compound & symmetry & theory & DOS within ~0.4 eV of E$_F$ [states/eV per atom] \\
\hline
Ta$_2$Mo$_3$ & R-3m, No. 166 & optB86b-vdW & 0.513 \\